crystal, space group, functional, result
BSe₃Sr, P2₁/c, r2SCAN+rVV10, nearest-neighbour bond length d(B–Se) 1.92 Å; nearest-neighbour bond length d(Sr–Se) 3.16 Å
CuMg₂O₆Te, P1, r2SCAN+U, nearest-neighbour bond length d(Te–O) 1.89 Å; nearest-neighbour bond length d(Cu–O) 1.95 Å; nearest-neighbour bond length d(Mg–O) 1.99 Å
Cu₄PdSc, F-43m, r2SCAN, smallest copper–copper separation d_min 2.41 Å; nearest-neighbour bond length d(Pd–Cu) 2.84 Å; nearest-neighbour bond length d(Sc–Cu) 2.84 Å
KO₃RbZr, C2/c, r2SCAN, nearest-neighbour bond length d(Zr–O) 1.93 Å; nearest-neighbour bond length d(K–O) 2.60 Å; nearest-neighbour bond length d(Rb–O) 3.00 Å
Y2RhCu, Amm2, r2SCAN, nearest-neighbour bond length d(Rh–Cu) 2.67 Å; nearest-neighbour bond length d(Y–Cu) 2.91 Å; nearest-neighbour bond length d(Y–Rh) 2.92 Å
MnCoRhGa, F-43m, r2SCAN, nearest-neighbour bond length d(Co–Ga) 2.56 Å; nearest-neighbour bond length d(Mn–Co) 2.56 Å; nearest-neighbour bond length d(Mn–Rh) 2.56 Å
AlCuPdPt, Pmmm, r2SCAN, nearest-neighbour bond length d(Pd–Cu) 2.63 Å; nearest-neighbour bond length d(Pt–Al) 2.63 Å
C₉H₉N, P2₁/c, r2SCAN+rVV10, nearest-neighbour bond length d(C–H) 1.08 Å; smallest carbon–carbon separation d_min 1.21 Å; nearest-neighbour bond length d(C–N) 1.34 Å
Sr(H2S)(SH)2, Pmc21, r2SCAN+rVV10, nearest-neighbour bond length d(H–S) 1.34 Å; nearest-neighbour bond length d(Sr–S) 3.04 Å
TlBH4, Imm2, r2SCAN, nearest-neighbour bond length d(B–H) 1.23 Å; nearest-neighbour bond length d(Tl–H) 2.65 Å
InH₂ (indium dihydride), P1, r2SCAN+rVV10, smallest hydrogen–hydrogen separation d_min 0.74 Å; smallest indium–indium separation d_min 3.12 Å
HfPt8, I4/mmm, r2SCAN, smallest platinum–platinum separation d_min 2.77 Å; nearest-neighbour bond length d(Hf–Pt) 2.79 Å
Rh₃Sc₂Ti, P4/mmm, r2SCAN, nearest-neighbour bond length d(Ti–Rh) 2.67 Å; nearest-neighbour bond length d(Sc–Rh) 2.76 Å
In₃Nb₁₃, Amm2, r2SCAN, smallest niobium–niobium separation d_min 2.77 Å; nearest-neighbour bond length d(Nb–In) 2.89 Å
Cl₉Cs₃HgMn₂, R-3m, r2SCAN+U+rVV10, nearest-neighbour bond length d(Mn–Cl) 2.52 Å; nearest-neighbour bond length d(Hg–Cl) 2.66 Å; nearest-neighbour bond length d(Cs–Cl) 3.63 Å
K₃O₄Pu, Cmmm, r2SCAN, nearest-neighbour bond length d(Pu–O) 1.95 Å; nearest-neighbour bond length d(K–O) 2.66 Å
Br₈Co₂In, C2/m, r2SCAN+U+rVV10, nearest-neighbour bond length d(Co–Br) 2.33 Å; nearest-neighbour bond length d(In–Br) 2.66 Å
BeCoH₆Rb₂, P-3m1, r2SCAN, nearest-neighbour bond length d(Co–H) 1.62 Å; nearest-neighbour bond length d(Be–H) 1.67 Å; nearest-neighbour bond length d(Rb–H) 2.97 Å
CuHfInSe₃, P2₁/m, r2SCAN, nearest-neighbour bond length d(Cu–Se) 2.43 Å; nearest-neighbour bond length d(Hf–Se) 2.61 Å; nearest-neighbour bond length d(In–Se) 3.28 Å
B₂C₂Ni₂ScY, P4mm, r2SCAN, nearest-neighbour bond length d(B–C) 1.48 Å; nearest-neighbour bond length d(Ni–B) 2.05 Å; nearest-neighbour bond length d(Sc–C) 2.27 Å; nearest-neighbour bond length d(Y–C) 2.38 Å
LaYGaSi, Amm2, r2SCAN, nearest-neighbour bond length d(Ga–Si) 2.55 Å; nearest-neighbour bond length d(Y–Si) 3.08 Å; nearest-neighbour bond length d(La–Ga) 3.12 Å
SrCa3GeSi3, Pmm2, r2SCAN, smallest silicon–silicon separation d_min 2.46 Å; nearest-neighbour bond length d(Ge–Si) 2.51 Å; nearest-neighbour bond length d(Ca–Si) 3.08 Å; nearest-neighbour bond length d(Sr–Ge) 3.16 Å
LaO₈RuSr₃Zn, Amm2, r2SCAN, nearest-neighbour bond length d(Ru–O) 1.92 Å; nearest-neighbour bond length d(Zn–O) 2.01 Å; nearest-neighbour bond length d(La–O) 2.26 Å; nearest-neighbour bond length d(Sr–O) 2.37 Å
Sc3Pd2Ag4, C2/c, r2SCAN, nearest-neighbour bond length d(Sc–Pd) 2.70 Å; nearest-neighbour bond length d(Pd–Ag) 2.82 Å